formula & system & functional & remark & result \\
\hline
Mo native oxide, modeled as a-MoO$_3$ with 4.1 OH/nm² & reaction Ru(chd)(CO)3 → Ru(chd)(CO)2* + CO (Ru(chd)(CO)3 = tricarbonyl(1,3-cyclohexadiene)ruthenium), surface cell area 1.46 nm² & rev-vdW-DF2//r2SCAN+rVV10 & not checked against measurements; one patch of a glass that a learned potential made & reaction energy including product desorption, relative to the separated reactants 0.07 eV \\
borophosphosilicate glass (Si$_{28}$B$_6$P$_4$O$_{75}$, B:P:Si = 3:2:14) & reaction P-O + NH3 → P-NH2 + H-O of one molecule with one P-O bond, one representative 1.57 Å P–O bond in a 138° P–O–Si linkage, with 4 O ligands on the attacked P and 1 P and 1 Si on the leaving O & PBE0-D3(BJ) on r2SCAN+rVV10 geometries & the glass is a bond-switching model & calculated zone-centre energy gap of the cell prior to the molecule's arrival 7.73 eV; calculated Γ–Γ gap of the periodic cell at the reactant-complex geometry 7.67 eV; calculated zone-center band gap of the reacted supercell 7.33 eV \\
coherently strained Rh on Ti(0001) & 1 monolayer & r2SCAN+rVV10 & the slab's magnetism may be an artefact & Φ 4.47 eV; shortest distance between the first layer and substrate Ti atoms 2.49 angstrom; abs(μ$_{spin}$) per atom (Hirshfeld, top layer) 0.00 Bohr magnetons; top-layer d-band centroid relative to the Fermi energy -1.71 eV \\
amorphous InGaZnO4 & Zn atom (with a share of the trapped electrons; neighbours O at 1.94, 1.99 and 1.99 Å; nearest metal In at 2.58 Å; 2.2 Å from the defect) at an O vacancy holding one H (charge -1; as H on metal; the missing O was bonded to 1 In and 3 Zn; nearest metals In at 1.4 Å, Zn at 2.2 Å, Zn at 2.4 Å, Zn at 3.0 Å and In at 3.2 Å) & DFT-r2SCAN & such values missed their lab check; a learned potential made the glass; metals trap two of the electrons, and in HSE06 such forms are almost never as stable as charge +1; includes a lasting rearrangement of the glass & ⁶⁷Zn C_Q 10.9 MHz; EFG asymmetry parameter η 0.45 \\
bare W(110) & reaction [C2H5S]* + HfCl4 → Cl* + [C2H5S]HfCl3 at a full inhibitor layer of diethyl disulfide (bound by Et2S2 → 2 C2H5S*; 2.7 per nm²), 1.48 nm² cell, gas at 10 Pa & transition-state theory on r2SCAN+rVV10 & not checked against measurements; from a constrained structure, not a true saddle; with estimated vibrations & log10 of the net turnover frequency in s⁻¹ at 150 °C, neglecting competing reactions -6.4; log10 of the net turnover frequency in s⁻¹ at 250 °C, neglecting competing reactions -4.2; log10 of the net turnover frequency in s⁻¹ at 350 °C, neglecting competing reactions -3.2 \\
N vacancy near the interface of SiO$_2$ on polar GaN surfaces & d = 5.9 Å from interface 2 into GaN, (000-1) N-face of GaN abutting SiO$_2$, NN: 4 Ga & TASK & one site in one model; a metastable level in HSE06; not converged with the cell's size; an unsure charge correction; the same calculation in HSE06 missed its lab check & energy of the +3/+2 transition level relative to the valence-band edge of GaN 0.33 eV \\
SiO$_2$ & oxygen recoil atom, alpha-quartz phase, 2 bonds to Si, simulation cell of 180 atoms at 0 K, initial velocity roughly 3° from [0001] and 68° from head-on to a bonded neighbour, O atom 3.0 Å forward along that line and 1.2 Å off it & r2SCAN molecular dynamics & - & maximum displacement of the primary knock-on atom after a recoil of 11.9 eV 1.93 angstrom; maximum displacement of the primary knock-on atom after a recoil of 13.1 eV 2.24 angstrom; maximum displacement of the primary knock-on atom after a recoil of 14.3 eV 3.46 angstrom \\
RuCpEt(CO)2 adsorbed on bare Cu(111) & associative (non-dissociative) adsorption at 1.14 nm⁻² & vdW-DF2 & the same calculation in r2SCAN+rVV10 missed its lab check & adsorption energy, defined as E(adsorbate/surface) − E(surface) − E(free adsorbate) -0.58 eV \\
the reaction AlH3* → AlH2* + H* on Al/Co-terminated CoAl(110) & - & r2SCAN+rVV10//rev-vdW-DF2 & the same calculation in rev-vdW-DF2 missed its lab check; the slab's lower magnetic state isn't used & forward barrier E$_a$,fwd, referenced to the adsorbed reactant 0.02 eV; apparent activation energy relative to the gas-phase reactant -4.14 eV \\
gas-phase dissociative electron attachment e⁻ + Sn(OH)(Me-amd) → Sn(Me-amd) + OH⁻ & Me-amd: N,N'-dimethylacetamidinato & ωB97M-V//ωB97X-D3(BJ) & not checked against measurements & 0 K thermochemical limit for the reaction 2.23 eV \\
metal-ferroelectric-metal stack of (001)-oriented Pca2_1 Hf$_{0.5}$Zr$_{0.5}$O$_2$ and Si-terminated CoSi$_2$(001) at zero bias & 8 cation planes thick, ordered alloy, fluorite-type CoSi2 strained to fit the film, abrupt single-domain model, polarization counted from cubic fluorite, with 1 O removed for each outermost cation at its top interface, polarized away from the top interface & LDA on r2SCAN+rVV10 geometries & not checked against measurements; the electrode is strained by up to 5.1%; includes any change in the interface's reconstruction & uncorrected reaction energy for oxygen loss from the stoichiometric interface, referred to O$_2$ at 0 K 4.18 eV per O removed \\
gas-phase reaction Al(C2H5)2I → Al(C2H5)2 + I & - & ωB97M-V//PBE0-D3(BJ) & not checked against measurements & molar reaction enthalpy at 298 K 363.4 kJ/mol \\